Simulation summary

According to LDA, CsIBr6 (P-1) (relaxed from P1) (remark: doubtful: it includes the strain energy of another functional's geometry) has an energy relative to the P-1 phase of 0.36 meV/atom.